First-principles data

cluster of 3 Rh atoms on the bare IrO₂(110) surface, most stable 3D or vertical isomer
functional: r2SCAN+rVV10
remark: may include a change of the surface itself; the heaped form may be barely stable, or a saddle; the thin slab distorts
smallest Rh-Rh separation within the cluster: 2.36 Å
minimum distance to surface O atoms: 2.15 Å
cluster charge by Bader (QTAIM) partitioning: 1.11 e
Hirshfeld net spin population N↑ − N↓ of the cluster: 4.4 μB
adhesion energy from a single-point free-cluster reference at the supported geometry (positive if bound): 5.92 eV